Computed values

crystal; symmetry; case; theory; remark; result
orthorhombic Hf2TiTaSi4; Pmm2; -; MACE-MPA-0 (machine-learned potential); -; ΔH_f -0.40 eV atom⁻¹
monoclinic Hf2TiSnS8; Cm; +3% biaxial strain in the (100) plane, other dimensions held; PBE+D3(BJ); -; "hole effective mass m_h* harmonically averaged over directions 0.751 m_0; E(ε) − E(0) 17.92 meV/atom; average in-plane stress (tensile positive) 4.398 GPa"
InGa3Al4N8; Cm; +1.5% uniaxial strain along [001]; DFT (r2SCAN); -; "d_max from N to its first coordination shell 2.134 Å; average strain perpendicular to the loading direction -0.375 %"
cubic AuPdIn; F-43m; -; RPBE; -; "DOS near E_F (about ±0.2 eV) 0.452 states/eV per atom; average electron speed at the Fermi level 9.075 10⁵ m/s"
rhombohedral GeSb2Se2Te2; R-3m; +3% biaxial strain in the (0001) plane; r²SCAN+rVV10; -; calculated VBM–CBM gap 0.00 eV
cubic SnGe; Fm-3m; -; r²SCAN+rVV10; doubtful; average electron speed at the Fermi level 13.79 10⁵ m/s
tetragonal SrAg2Si2; I4/mmm; +2% biaxial strain in the (001) plane, other dimensions held; DFT (PBEsol); -; "DOS near E_F (about ±0.2 eV) 0.309 states/eV per atom; E(ε) − E(0) 8.176 meV/atom; average in-plane stress (tensile positive) 3.223 GPa"
orthorhombic Ti3MoSi8; C222; +1% biaxial strain in the (001) plane; DFT (PBEsol); -; mean atomic volume 13.9 Å³ per atom